Computed values

At the HSE06 level, Pd₃Ni₂O₈ (C2/m) shows a theoretical band gap of 2.43 eV.